{"formula": "Mo2S3Se", "sg": "C2/m", "xc": "DFT (LDA)", "theoretical smallest valence-to-conduction band gap at the same k-point [eV]": 1.361}
{"formula": "hexagonal NiTe", "xc": "DFT-PBE", "density of states N(E) averaged over approximately EF ± 0.4 eV [states/eV per atom]": 0.626}
{"formula": "MgCdCuO₃", "sg": "Cm, #8", "xc": "DFT-PBEsol", "mass per unit volume [g/cm^3]": 5.321, "⟨dNN⟩ [angstrom]": 1.985, "lattice constant a [angstrom]": 17.02, "lattice constant b [angstrom]": 3.375, "lattice constant c [angstrom]": 5.405, "angle between the a and c axes of the conventional cell [deg]": 93.28}
{"formula": "NaPF6", "sg": "Fm-3m", "case": "(001) surface, 3.9 Å film", "xc": "DFT-PBEsol", "⟨dNN⟩ [angstrom]": 1.706, "z_max − z_min of the slab's atomic positions [angstrom]": 3.203, "minimum nearest-neighbour distance [angstrom]": 1.601}